Calculated properties

Within PBEsol ΔSCF on r²SCAN geometries, the Zn-Zn pair (ZnIn–ZnIn) in bixbyite In$_{2}$O$_{3}$ (charge 0, on the In site with 6 O at 2.13 to 2.23 Å, atom: Zn with 6 O at 2.02 to 2.33 Å, part of the defect) (remark: such values missed their lab check, which had only other elements) is found to have a Zn 2p binding energy minus that of zinc substituting for indium in charge state -1 of 0.49 eV.
A Zn atom (neighbours O at 1.95, 1.98 and 2.04 Å; H at 1.67 Å; nearest metal Zn at 2.71 Å; 1.67 Å from the defect) at an O vacancy holding one H (charge -1; as H on metal; the missing O was bonded to 4 Zn; nearest metals Zn at 1.6 Å, Zn at 1.6 Å, Zn at 1.8 Å, Zn at 2.1 Å and Zn at 3.3 Å) in amorphous In-Zn oxide (In:Zn = 1:2) was studied in HSE06 ΔSCF on r²SCAN geometries (remark: not checked against measurements; a learned potential made the glass; it may ionize in a larger cell; metals trap two of the electrons, and in HSE06 such forms are almost never as stable as charge +1; without the cell's charged background, about 0.2 eV higher per unit of positive charge), where its Zn 2p chemical shift in binding energy, referenced to the average of all Zn sites in the defect-free film equals 0.00 eV.
Within LAK ΔSCF on r²SCAN geometries, a Zn atom (neighbours O at 1.89, 1.98, 1.99 and 2.09 Å; nearest metal Zn at 3.20 Å) in amorphous In-Ga-Zn oxide (In:Ga:Zn = 2:1:2) (defect-free, quenched sample 6) (remark: not checked against measurements; a learned potential made the glass) is found to have a Zn 2p chemical shift in binding energy, referenced to the average of all Zn sites in the defect-free film of -0.13 eV.
Within HSE06 ΔSCF on r²SCAN geometries, a Zn atom (with a share of the trapped electrons; neighbours O at 2.03, 2.08 and 2.10 Å; nearest metal Zn at 2.44 Å; 1.54 Å from the defect) at an O vacancy (charge 0; the missing O was bonded to 4 Zn; nearest metals Zn at 1.5 Å, Zn at 1.7 Å, Zn at 2.4 Å, Zn at 2.9 Å and Zn at 3.0 Å) in amorphous Ga-Zn oxide (Ga:Zn = 1:5) (remark: not checked against measurements; a learned potential made the glass; includes a lasting rearrangement of the glass) is found to have a Zn 2p chemical shift in binding energy, referenced to the average of all Zn sites in the defect-free film of -0.31 eV.
Within r²SCAN ΔSCF, a Zn atom (neighbours O at 1.90, 1.95 and 1.98 Å; nearest metal Ga at 3.02 Å; 2.55 Å from the defect) at interstitial H (charge +1; as a hydroxyl; nearest metals Ga at 2.3 Å, Ga at 2.5 Å, Zn at 2.6 Å, Ga at 2.6 Å and Zn at 3.1 Å) in amorphous GaZnO_x (Ga/Zn = 5/1) (remark: not checked against measurements; a learned potential made the glass; without the cell's charged background, about 0.2 eV higher per unit of positive charge) is found to have a Zn 2p chemical shift in binding energy, referenced to the average of all Zn sites in the defect-free film of 0.67 eV.
Within r²SCAN ΔSCF, a Zn atom (with a share of the trapped electrons; neighbours O at 1.91, 1.98 and 2.33 Å; nearest metal Ga at 2.50 Å; 1.72 Å from the defect) at an O vacancy (charge 0; the missing O was bonded to 1 In, 1 Ga and 2 Zn; nearest metals Ga at 1.5 Å, Zn at 1.7 Å, Zn at 2.1 Å, In at 2.4 Å and Zn at 3.4 Å) in a-InGaZnO (In:Ga:Zn = 4:2:3) (remark: not checked against measurements; a learned potential made the glass) is found to have a Zn 2p chemical shift in binding energy, referenced to the average of all Zn sites in the defect-free film of 0.40 eV.
A Zn atom (bonded to 4 O at 1.92 to 2.02 Å; 4.3 Å from the defect's centre; 5.1 Å into the amorphous InGaZn4O7 from the interface) at N on O's site with added H (charge +3; spin moment 1 μB; 5.8 Å into the amorphous InGaZn4O7 from the interface) in a stack of amorphous Al2O3 on amorphous InGaZn4O7 was studied in r²SCAN ΔSCF on HSE06 geometries (remark: atoms' shifts narrowly missed their lab check; one small model of the interface; the mean of any spin-split line; includes a wider rearrangement of the stack; atoms move off their sites), where its XPS binding-energy shift of Zn 2p from the same atom's defect-free value equals 0.84 eV.
The Zn-In pair (ZnGa–InGa) in β-Ga$_{2}$O$_{3}$ (C2/m, No. 12) (charge -1, on the Ga site with 6 O at 1.94 to 2.07 Å, atom: Zn with 6 O at 1.99 to 2.24 Å, part of the defect) was studied in r²SCAN ΔSCF (remark: such values missed their lab check, which had only other elements), where its Zn 2p binding energy minus that of zinc substituting for gallium in charge state -1 equals 0.03 eV, its initial-state contribution to the Zn 2p core-level shift relative to substitutional Zn on the Ga site in charge state -1 equals 0.04 eV and its Zn 2p XPS shift due to final-state effects (referenced to zinc substituting for gallium in the -1 charge state) equals -0.01 eV.